{"formula": "Mn3Sn (0001) surface", "sg": "No. 194", "case": "4.2 Å thick", "xc": "vdW-DF-C09", "net magnetic moment μ [μB per atom]": 1.87}
{"formula": "Bi2Te3-type In2Te3", "xc": "revPBE+D3(BJ)", "N(E) within ~0.2 eV of E_F [states/eV per atom]": 0.261}
{"formula": "TiPtSe4", "sg": "No. 164", "xc": "MS2", "remark": "doubtful: it includes the strain energy of another functional's geometry", "ΔH_f [eV atom⁻¹]": -0.75}
{"formula": "α-quartz SiO2", "sg": "P3121", "lab value": "band gap 9.0 eV (quartz, approximate)", "xc": "DFT-PBE", "theoretical largest gap near E_F [eV]": 5.670, "theoretical HOMO-LUMO energy gap ΔE_HL [eV]": 5.670}
{"formula": "Sn3SiGe4", "sg": "P3m1", "xc": "DFT-PBEsol", "cell parameter a [Å]": 4.214, "c-axis length [Å]": 13.85}
{"formula": "CsKH2", "sg": "No. 166", "xc": "PBE+D3(BJ)", "theoretical largest gap near E_F [eV]": 2.486, "theoretical HOMO-LUMO energy gap ΔE_HL [eV]": 2.486}
{"formula": "InGaAlP3", "sg": "No. 8", "xc": "DFT (r2SCAN)", "enthalpy of mixing ΔH_mix from the Imm2 end members Ga2AlP3 and In2AlP3 [meV per atom]": 7.167}
{"formula": "Hg5S4Se", "sg": "I-4m2", "xc": "Stillinger-Weber (force field)", "volume per atom [Å³/atom]": 25.7}
{"formula": "Pb2SSe (110) surface", "sg": "No. 99", "case": "9.2 Å thick", "xc": "DFT (LDA)", "remark": "doubtful: it includes the strain energy of another functional's geometry", "surface energy σ [J/m²]": 0.35}
{"formula": "MgH2WO5", "sg": "P-1", "xc": "DFT-PBEsol", "m_e* [mₑ]": 2.95}
{"formula": "IrRh2Co3", "sg": "No. 1", "xc": "r²SCAN+rVV10", "net magnetic moment μ [μB per atom]": 1.38}
{"formula": "CaLaAlO4 (100) surface", "sg": "No. 107", "case": "5.6 Å thick", "xc": "DFT-PBEsol", "valence band maximum below the vacuum level [eV]": 4.04}